Calculated properties

Within RPBE-D3//r²SCAN+rVV10, PhSH adsorbed on α-cristobalite SiO2(101) with 2.4 OSiMe3 and 2.4 OH per nm² (coverage 0.61 per nm², intact) (remark: not checked against measurements; distant slab atoms move, so it may depend on the cell's size; one of several forms of this termination) is found to have an adsorption energy, defined as E(adsorbate/surface) − E(surface) − E(free adsorbate) of -0.59 eV.